CoNiSi2 [P21], (001) surface, 4.5 Å film / GGA-PBE / mean distance to the nearest neighbour 2.290 Å / distance between the film's outermost nuclei 2.825 Å / shortest distance between two atoms 2.271 Å
MnFe3 [Cmmm], (010) surface, 4.0 Å film / GGA-PBE (remark: doubtful) / mean distance to the nearest neighbour 2.378 Å / distance between the film's outermost nuclei 2.028 Å / shortest distance between two atoms 2.198 Å
fluorite-type NiSi2(111) slab, 9.3 Å film / GGA-PBEsol / mean distance to the nearest neighbour 2.305 Å / distance between the film's outermost nuclei 7.534 Å / shortest distance between two atoms 2.293 Å
CoFe(11-20) slab [P-6m2, no. 187], 4.9 Å film / GGA-PBE (remark: doubtful) / mean distance to the nearest neighbour 2.330 Å / distance between the film's outermost nuclei 3.539 Å / shortest distance between two atoms 2.317 Å
B2 WMo(110) slab, 4.5 Å film / GGA-PBE / mean distance to the nearest neighbour 2.583 Å / distance between the film's outermost nuclei 2.130 Å / shortest distance between two atoms 2.583 Å
Ga2AlAs3(11-20) slab [P3m1, no. 156], 8.1 Å film / GGA-PBE / mean distance to the nearest neighbour 2.472 Å / distance between the film's outermost nuclei 6.640 Å / shortest distance between two atoms 2.450 Å
TlAlPAs [P3m1], (11-20) surface, 8.2 Å film / GGA-PBEsol / mean distance to the nearest neighbour 2.428 Å / distance between the film's outermost nuclei 6.775 Å / shortest distance between two atoms 2.319 Å
ScSbSTe2 [R3m, no. 160], isolated sheet, 2 layers / PBE+D3(BJ) / mean distance to the nearest neighbour 2.831 Å / height between the outermost atoms 16.49 Å / mean spacing of the layers 9.726 Å